Crystal & Space group & System & Method & Remark & Result \\
\hline
reaction SiH3N(CH3)2* → N(CH3)2* + SiH3* on Ni/Si-terminated NiSi(111) precovered with 8.6 CO per nm² & - & 1.16 nm² of surface per periodic cell & harmonic transition-state theory on RPBE//rev-vdW-DF2 & the surface itself rearranges; the layer rearranges into a higher form than its reference, and a lower one may exist; only an estimate, as no saddle converged; may be too fast, as any rise to the separated fragments isn't counted; the reactant is unbound in this method, so this means little & log₁₀ of the forward rate constant kf (s⁻¹) at 200 °C -29.7; log₁₀ of the forward rate constant kf (s⁻¹) at 300 °C -22.9; log₁₀ of the forward rate constant kf (s⁻¹) at 400 °C -18.1 \\
a-HfO2-coated a-InGaZn4O7 & - & O atom (bonded to 2 Zn at 1.95 to 1.97 Å and 1 Hf at 2.06 Å; 3.1 Å from the defect's centre; 0.5 Å into the amorphous InGaZn4O7 from the interface) at an O vacancy (charge 0; 2.7 Å into the amorphous InGaZn4O7 from the interface) in a stack & r2SCAN ΔSCF on HSE06 geometries & atoms' shifts narrowly missed their lab check; one small model of the interface & O 1s XPS peak shift toward higher binding energy from the average position inside the amorphous InGaZn4O7 before the defect is introduced -0.28 eV \\
4-layer InSe in the AbbA-BaaB-AbbA-BaaB stacking order & - & sites labeled bottom to top, uppercase for anions and lowercase for cations & optB86b-vdW & not checked against measurements; sensitive to the choice of valence shells & binding energy per pair of adjacent layers 18.50 meV Å⁻² \\
reaction of adsorbed H2 with adsorbed I to give adsorbed HI and adsorbed H on the (100) surface of HfN terminated by both Hf and N & - & - & RPBE//rev-vdW-DF2 & freeing the products takes more than this barrier; the path's real top is probably higher; only an estimate, as no saddle converged; a reactant or product has no intact minimum & reaction barrier referenced to the separately adsorbed reactants 1.94 eV \\
Ag_i in a-SiCN:H ([H] = 39 at.%) & - & charge state q = 0, lowest-energy site per supercell, averaged over supercells & HSE06 on r2SCAN geometries & not checked against measurements; the glass is a bond-switching model & solution energy referenced to the isolated Ag atom -0.27 eV \\
4H-SiC & - & substitutional Hg on the Si site (HgSi), 4H polytype, charge -1, spin 1/2, on the hexagonal site of Si, about C1 symmetry, nucleus: C with 4 Si at 1.87 to 1.89 Å, 6.41 Å from the atom with the most spin & r2SCAN on HSE06 geometries & - & spin density integrated over the atom's Voronoi cell 0.055 electrons \\
amorphous InGaO_x (In/Ga = 1/2) & - & O atom (bonded to 3 In; 4.00 Å from the defect) at interstitial H (charge -1; as H on metal; nearest metals Ga at 1.7 Å, In at 1.9 Å, Ga at 3.1 Å, Ga at 3.2 Å and In at 3.2 Å) & DFT-r2SCAN & not checked against measurements; a learned potential made the glass; usually not the lowest form at this charge; includes a lasting rearrangement of the glass; without the cell's charged background, about 0.2 eV higher per unit of positive charge; with the core hole its sign may differ & O 1s BE shift (initial state only) vs. mean O BE of the defect-free film -0.50 eV; initial-state ΔBE(O 1s) vs. the same atom without the defect -0.17 eV \\
RhAl intermetallic & Pm-3m, #221 & Li impurity, rich limits from the elemental reference phases or the onset of spontaneous vacancy formation, neglecting secondary compound phases & DFT-r2SCAN & this method missed its lab check; this route is in doubt & Q (V_Rh mechanism, equilibrium, Rh-rich, from the most stable site) 8.45 eV; activation energy for Rh-vacancy-mediated diffusion at equilibrium under Al-rich conditions, referenced to the most stable site 3.51 eV \\
amorphous InGaZnO_x (In/Ga/Zn molar ratio 1/1/4) & - & Ga atom (bonded to 4 O at 1.85 to 1.87 Å), sample 6, generated by quenching, no defect introduced & r2SCAN with semicore states & such values missed their lab check; a learned potential made the glass & ⁷¹Ga C_Q -11.0 MHz \\
otherwise bare GaSb(110) & - & reaction H2(g) + Cl* → H* + HCl(g) (exchange with a surface group; the molecule's H atom bonds to the surface group's Cl atom, and the rest of the molecule stays on the surface) at a surface Ga atom, Sb-H at a neighbouring site, 1.58 nm² periodic surface cell & transition-state theory on RPBE//r2SCAN+rVV10 & not checked against measurements & decadic logarithm of the rate per available site in 1/s, from the gas phase over the barrier, at 1 Torr and 400 °C -4.7; decadic logarithm of the rate per available site in 1/s, from the gas phase over the barrier, at 1 Torr and 550 °C -3.2; decadic logarithm of the rate per available site in 1/s, from the gas phase over the barrier, at 1 Torr and 700 °C -2.2 \\
formation of surface-bound C6H6 and H from adsorbed cyclo[CH2CHCHCHCHCH] on Rh(100) & - & - & optB88-vdW//rev-vdW-DF2 & not checked against measurements & reaction energy relative to isolated adsorbed species, without coadsorbate interactions -0.77 eV \\
hydroxylated wurtzite ZnO(10-10), with 3.0 terminal OH, 3.0 bridging OH and 3.0 H2O per nm² & - & N atom (in C8H25HfN4; bonded to 2 C and Hf; one of 3 alike) of reacted Hf(NMe2)4 (turned into C8H25HfN4 (with H from the slab, on O)), coverage 0.75 per nm² & r2SCAN on r2SCAN+rVV10 geometries & other products may be lower & Bader charge on N in the ground state -1.29 e; final-state Bader charge of N, including the core-hole charge -1.20 e; adsorbate's uptake of Bader electrons in response to core ionisation (overstates the charge transfer) 0.12; highest minus lowest initial-state N 1s core-level shift (CLS) among like atoms 0.22 eV \\
gas-phase silylation NiCp(NO) + SiH4 → Ni(SiH3)(NO) + CpH & - & - & r2SCAN-D4//ωB97X-D3(BJ) & not checked against measurements; spin-contaminated & 298 K reaction enthalpy 212.7 kJ/mol \\
substitutional Mg on W sites at the (114)[1-10] symmetric tilt grain boundary of C11b-WSi2 & - & solute on the W site 0.6 Å away from the interface plane, boundary area of 0.82 nm² per solute atom & DFT-r2SCAN & not checked against measurements & ΔE_seg from a substitutional site in bulk WSi2 (negative = attractive) -1.41 eV \\
GaN(10-10), with one NH2 on each top Ga and one H on each top N & - & band of the rock of NH2 bonded to Ga (4 modes per cell) at the reacting site before the step N-H* + HfCl4 → N-HfCl3* + HCl, 1.0 nm² cell & r2SCAN+rVV10 & - & harmonic wavenumber of the lowest mode in the band 846 cm-1; harmonic vibrational frequency of the band's highest mode 857 cm-1 \\
isolated In adatom at a close-packed step edge of Ta(110) & - & - & RPBE & the same calculation in r2SCAN+rVV10 missed its lab check on metal adatoms & Ead at the lower side of the step edge (isolated-atom reference, negative = stable) -2.973 eV \\